{"formula": "LuO8Ta2Y", "sg": "#5", "xc": "GGA-PBEsol", "calculated direct band gap [eV]": 4.147}
{"formula": "TiSiO4", "sg": "P63mc", "xc": "PBE0+D3(BJ)-ATM", "calculated direct band gap [eV]": 6.639}